Simulation summary

Na2Mg(PO4)F in No. 60
functional: r2SCAN meta-GGA
electron effective mass: 0.52 m_e

TlPbSbCl6 in P-31c
functional: r2SCAN+rVV10
average volume per atom: 32.7 Å^3/atom

TlRaIO6 in No. 149
functional: r2SCAN+SOC
magnitude of the valence-band spin splitting: 51 meV
conduction band spin-splitting energy: 0.00 meV

CaFeSn2O6 in No. 137
functional: HSE06 hybrid DFT
calculated energy gap: 1.44 eV

Fr2KYF6 in No. 225
functional: r2SCAN meta-GGA
valence-band separation E_v1 − E_v2: 0.00 eV

C6H4BF3N2Se in P-1
functional: r2SCAN+rVV10
bulk modulus: 15 GPa

HfTaW14 in No. 65
functional: r2SCAN meta-GGA
reflectance at 450 nm: 52 %
reflectance at 550 nm: 55 %
reflectance at 633 nm: 58 %
reflectance at 650 nm: 59 %

K2TcBr5Cl in No. 107
functional: r2SCAN+rVV10
critical temperature for antiferromagnetic order: 12 K
mean-field ordering temperature: 33 K
Weiss temperature θ_W: -89 K
bandwidth of the spin-wave dispersion: 10 meV
spin-wave velocity along the fastest direction: 8.2 km/s